Calculated properties

Within DFT-PBE, ZrSiC2 [P6_3mc, hexagonal] ((0001) plane strained biaxially by +0.75%) is found to have an ε⊥ (normal to the (0001) plane) of -0.392 %.
wurtzite SiGe [P63mc] (+3% biaxial strain in the (0001) plane) was studied in DFT-r2SCAN, where its ε⊥ (normal to the (0001) plane) equals -0.703 %.
Within DFT-PBEsol, Ge9Si5 [R3m, rhombohedral] ((0001) plane strained biaxially by +0.8%) is found to have an ε⊥ (normal to the (0001) plane) of -0.306 %.
Within DFT-PBEsol, CaCu5-type Ni5Y ((0001) plane strained biaxially by +2%) is found to have an ε⊥ (normal to the (0001) plane) of -1.327 %.
ordered InSe0.5S0.5 [P-6m2, hexagonal] ((0001) plane strained biaxially by +2%) was studied in PBE+D3(BJ), where its ε⊥ (normal to the (0001) plane) equals -1.452 %.
Within rev-vdW-DF2, GeSc4Te7 [P-3m1, trigonal] ((0001) plane strained biaxially by +1.6%) is found to have an ε⊥ (normal to the (0001) plane) of -1.003 %.
GeBi4Te7 [P-3m1, trigonal] ((0001) plane strained biaxially by +2%) was studied in rev-vdW-DF2, where its ε⊥ (normal to the (0001) plane) equals -2.186 %.
trigonal GeSb4Te7 ((0001) plane strained biaxially by -1%) was studied in rev-vdW-DF2, where its ε⊥ (normal to the (0001) plane) equals 1.096 %.
Within DFT-PBE, Al3VO6 [R3, rhombohedral] ((0001) plane strained biaxially by -3%) is found to have an ε⊥ (normal to the (0001) plane) of 1.998 %.
Within PBE+D3(BJ), Mo2W2S3Se5 [P3m1, trigonal] ((0001) plane strained biaxially by -0.75%) is found to have an ε⊥ (normal to the (0001) plane) of 0.273 %.
Within r2SCAN+rVV10, GeSb2S4 [R-3m, rhombohedral] ((0001) plane strained biaxially by +0.5%) is found to have an ε⊥ (normal to the (0001) plane) of -0.433 %.
NbTa2N3 [P-6, hexagonal] ((0001) plane strained biaxially by +0.5%) was studied in DFT-PBEsol, where its ε⊥ (normal to the (0001) plane) equals -0.229 %.